{"compound": "GeSb2Se4", "space_group": "I-4m2, No. 119", "system": "under 1.5 GPa", "method": "PET-MAD-S 1.6 (machine-learned potential)", "cell volume per atom [Å^3/atom]": 25.6}